rhombohedral MoTeO6 (R-3, #148), F incorporated on the O sublattice, in equilibrium with the host's decomposition products by r2SCAN with HSE06 band edges => formation energy in the +1 charge state with the Fermi level at the valence band maximum -2.15 eV, formation energy in the -1 charge state with the Fermi level at the valence band maximum 3.26 eV
cubic HfRu2Si (Fm-3m, #225), Si vacancy, at the defect's most favorable μ limit by r2SCAN with HSE06 band edges (remark: further charges may be stable) => formation energy in the -4 charge state with the Fermi level at the valence band maximum 2.32 eV
tetragonal Sn3Ba4O10 (I4/mmm, #139), native O interstitial, at the defect's most favorable μ limit by r2SCAN with HSE06 band edges (remark: further charges may be stable) => formation energy in the +1 charge state with the Fermi level at the valence band maximum 1.05 eV, formation energy in the 0 charge state with the Fermi level at the valence band maximum 2.03 eV, formation energy in the -1 charge state with the Fermi level at the valence band maximum 4.85 eV, formation energy in the -2 charge state with the Fermi level at the valence band maximum 7.49 eV
rhombohedral La2GeI2 (R-3m, #166), interstitial H, at the defect's most favorable μ limit by r2SCAN+rVV10 with HSE06 band edges (remark: further charges may be stable) => formation energy in the +1 charge state with the Fermi level at the valence band maximum 0.03 eV, formation energy in the -1 charge state with the Fermi level at the valence band maximum 1.22 eV
Ba2SiSe4 (P21/m), V on Si's site, in the growth that favours it most by r2SCAN+rVV10 with HSE06 band edges => formation energy in the +1 charge state with the Fermi level at the valence band maximum -1.25 eV, formation energy in the 0 charge state with the Fermi level at the valence band maximum -0.04 eV, formation energy in the -1 charge state with the Fermi level at the valence band maximum 1.66 eV, formation energy in the -2 charge state with the Fermi level at the valence band maximum 4.64 eV, formation energy in the -3 charge state with the Fermi level at the valence band maximum 8.46 eV
tetragonal CdCu2GeTe4 (I-42m, #121), Ge vacancy, at the defect's most favorable μ limit by r2SCAN+rVV10 with HSE06 band edges (remark: further charges may be stable) => formation energy in the +2 charge state with the Fermi level at the valence band maximum 2.05 eV, formation energy in the +1 charge state with the Fermi level at the valence band maximum 2.43 eV, formation energy in the 0 charge state with the Fermi level at the valence band maximum 2.82 eV, formation energy in the -1 charge state with the Fermi level at the valence band maximum 2.88 eV, formation energy in the -2 charge state with the Fermi level at the valence band maximum 3.08 eV, formation energy in the -3 charge state with the Fermi level at the valence band maximum 3.72 eV
tetragonal Ca3BN3 (P4/mmm, #123), N antisite on the B site, at the defect's most favorable μ limit by r2SCAN with HSE06 band edges (remark: further charges may be stable) => formation energy in the 0 charge state with the Fermi level at the valence band maximum 1.73 eV, formation energy in the -1 charge state with the Fermi level at the valence band maximum 2.81 eV, formation energy in the -2 charge state with the Fermi level at the valence band maximum 4.43 eV
WZ gallium arsenide, Se incorporated on the As sublattice, at the defect's most favorable μ limit by r2SCAN with HSE06 band edges => formation energy in the +1 charge state with the Fermi level at the valence band maximum -0.16 eV, formation energy in the 0 charge state with the Fermi level at the valence band maximum 1.18 eV, formation energy in the -1 charge state with the Fermi level at the valence band maximum 2.99 eV
orthorhombic Sc2CaS4 (Pnma, #62), native S interstitial, at the defect's most favorable μ limit by r2SCAN with HSE06 band edges (remark: further charges may be stable) => formation energy in the 0 charge state with the Fermi level at the valence band maximum 1.36 eV, formation energy in the -1 charge state with the Fermi level at the valence band maximum 3.57 eV, formation energy in the -2 charge state with the Fermi level at the valence band maximum 5.28 eV
tetragonal NbCu2AgSe4 (P-42m, #111), Cu antisite on the Ag site, at the defect's most favorable μ limit by r2SCAN+rVV10 with HSE06 band edges => formation energy in the 0 charge state with the Fermi level at the valence band maximum 0.12 eV
molybdenite (molybdenum disulphide) (P63/mmc, #194), Be incorporated on the Mo sublattice, at the defect's most favorable μ limit by r2SCAN+rVV10 with HSE06 band edges (remark: further charges may be stable) => formation energy in the +2 charge state with the Fermi level at the valence band maximum 4.88 eV, formation energy in the +1 charge state with the Fermi level at the valence band maximum 4.62 eV, formation energy in the 0 charge state with the Fermi level at the valence band maximum 4.27 eV, formation energy in the -1 charge state with the Fermi level at the valence band maximum 4.70 eV, formation energy in the -2 charge state with the Fermi level at the valence band maximum 5.84 eV
monoclinic BiIr2Ti2As (Pm, #6), Se incorporated on the As sublattice, 1b site (0.62, 0.5, 0.39), under growth conditions most favorable to the defect by r2SCAN with HSE06 band edges (remark: further charges may be stable) => formation energy in the +1 charge state with the Fermi level at the valence band maximum 0.66 eV, formation energy in the 0 charge state with the Fermi level at the valence band maximum 1.74 eV, formation energy in the -1 charge state with the Fermi level at the valence band maximum 3.37 eV